Calculated properties

| formula | system | functional | remark | result |
|---|---|---|---|---|
| reaction of the HF2⁻ ion with Ge(GeH3)2(SiH3)-H (a cluster model of SiGe) in water that breaks the Ge-H bond | with 3 extra water molecules treated explicitly, 1 mol L⁻¹ etchant, direct pathway involving no adduct | r2SCAN-D4/SMD//B3LYP-D4 | this method missed its lab check; ωB97M-V's barriers for Ge and SiGe are far above those from measured etch rates | Gibbs free energy of activation ΔG‡ at 25 °C for the greatest climb from the reactants or any previously reached minimum 122.6 kJ mol⁻¹; log10 of the Eyring rate constant per bond (s⁻¹) at 25 °C and 1 M etchant -8.7 |
| rock-salt CTa | O(i) diffusion, path: the lowest for long-range travel | r²SCAN | not checked against measurements | diffusion barrier 0.93 eV; activation volume for migration (positive when the barrier increases with pressure) -0.6 Å^3; ∂Em/∂ε_biax in the (001) plane, tensile strain positive 22 meV/%; change in migration barrier per unit tensile strain, uniaxial stress along [100] 9 meV/% |
| neutral Zn atom interacting with a neutral Br atom in vacuum | lowest state found, impact parameter b = 0, vs. Ecm | scalar-relativistic PBE0 | not checked against measurements | apsis of the collision at 1 eV 1.778 Å; apsis of the collision at 3 eV 1.683 Å; apsis of the collision at 10 eV 1.503 Å; apsis of the collision at 30 eV 1.282 Å; apsis of the collision at 100 eV 1.019 Å; apsis of the collision at 300 eV 0.803 Å |
| anatase TiO2 with 2 Al for Ti and 2 Ta for Ti in 8 formula units | lowest arrangement found, stress-free, space group C222, the ideal anatase cell's axes a ≤ b | PBEsol on r2SCAN+rVV10 geometries | not checked against measurements | mean Al Born charge Z* parallel to a 3.58 e; average Born dynamical charge of Al along b 3.58 e; average c-axis Born charge of aluminum 3.47 e; mean O Born charge Z* parallel to a -2.79 e; average Born dynamical charge of O along b -2.79 e; average c-axis Born charge of oxygen -2.54 e |